Q: What does LDA give for a (11-20) slab of PtNi (P3m1) (8.0 Å film)?
A: The work function is 5.18 eV.

Task: estimate the vdW-DF-cx result for an antimony atom occupying a tin lattice site (Sb<sub>Sn</sub>) in SnZrS<sub>2</sub>Se<sub>2</sub> (P-3m1) (1 in 4) (remark: doubtful: the moment doesn't fit the electron count, so bands are partly filled on this k-mesh).
Answer: theoretical gap between filled and empty levels 0.000 eV

Q: What does r²SCAN give for a (100) slab of SnCuAg<sub>2</sub>Se<sub>4</sub> (I-4) (8.8 Å film)?
A: The theoretical band gap is 0.00 eV.

Q: What does r²SCAN give for the (10-10) surface of Y2Fe3Si (P63/mmc) (13.2 Å film) (remark: doubtful)?
A: The surface energy is 1.36 J/m2.

Task: estimate the HISS result for a germanium atom occupying a bismuth lattice site (Ge<sub>Bi</sub>) (site 2 of 2) in BiY<sub>3</sub>O<sub>7</sub> (P-1) (1 in 4).
Answer: theoretical widest gap near the Fermi level 2.746 eV, theoretical gap between filled and empty levels 0.532 eV, net spin moment of the cell 1 μB and largest spin moment on one atom 0.302 μB

Q: What does r2SCAN-L give for a neutral vacant gold site (Va<sub>Au</sub>) in AgAuMg<sub>2</sub> (P4/mmm) (32-atom cell)?
A: The density of states within about 0.4 eV of the Fermi level is 0.287 states/eV per atom.

Q: What does AM05 give for the (110) surface of Y3ScIn4 (P4/mmm) (7.7 Å film)?
A: The work function is 3.30 eV.

Q: What does HSE06 give for a (110) slab of CuPt<sub>2</sub>Mo (P4/mmm) (3.9 Å film)?
A: The work function is 5.08 eV.